PET-MAD-S 1.6 (machine-learned potential) predicts that the (110) surface plane of hafnium silicate (I41/amd, tetragonal) (slab thickness = 4.7 Å) has a surface energy of 1.54 J/m2.

DFT-LDA predicts that the (001) surface plane of NiPdGeSi (P21/m, monoclinic) (slab thickness = 6.0 Å) (remark: doubtful: it includes the strain energy of another functional's geometry) has a surface energy of 1.58 J/m2.

PW91 predicts that the (10-10) surface plane of hexagonal close-packed ruthenium (slab thickness = 9.3 Å) (remark: doubtful: it includes the strain energy of another functional's geometry) has a surface energy of 2.89 J/m2.

SevenNet-l3i5 (machine-learned potential) predicts that the (11-20) surface of CrP (P63/mmc) (6.0 Å film) has a surface energy of 1.29 J/m2.

PET-OMat-S (machine-learned potential) predicts that the (11-20) surface of ScTaC2 (R-3m) (6.4 Å film) has a surface energy of 2.81 J/m2.

GGA-PBE gives the (010) surface plane of ordered Sn0.2Ge0.8S0.2Te0.8 (Cm, monoclinic) (slab thickness = 6.3 Å) a surface energy of 0.29 J/m2.

GGA-PBEsol gives the (001) surface plane of B27 titanium monosilicide (slab thickness = 9.9 Å) (remark: doubtful: it includes the strain energy of another functional's geometry) a surface energy of 2.70 J/m2.

PET-MAD-S 1.6 (machine-learned potential) gives the (11-20) surface plane of Cu2ScN2I (P-6m2, hexagonal) (slab thickness = 9.7 Å) a surface energy of 0.52 J/m2.